Q: What does r2SCAN give for an In atom (bonded to 6 O; to 5 O without the defect; 3.50 Å from the defect) at an O vacancy holding two H (charge +2; as one H on metal and a hydroxyl; the missing O was bonded to 2 Ga and 1 Zn; nearest metals Ga at 1.8 Å, Zn at 1.9 Å, Ga at 2.4 Å, In at 2.8 Å and Zn at 3.6 Å) in amorphous InGaZnO4 (cooled at 270 K/ps) (remark: not checked against measurements; a learned potential made the glass; includes a lasting rearrangement of the glass; without the cell's charged background, about 0.2 eV higher per unit of positive charge; with the core hole its sign may differ)?
A: The initial-state In 1s binding-energy shift (relative to its element's mean in the defect-free film) is -0.04 eV and the initial-state In 1s binding-energy shift (relative to the same atom without the defect) is -0.37 eV.